We ran PBE on hexagonal Ca2NiZnP2 [P-6m2] and found that its formation energy per atom is -0.8 eV atom⁻¹.